Calculated properties

compound; space group; case; method; max. displacement of host atoms [Å]
Ga4Al3Sb7; R3; neutral Cu interstitial, 28-atom cell; r²SCAN; 0.068
SrPd6In6; C2/m; neutral Pd interstitial, 26-atom cell; r²SCAN; 0.725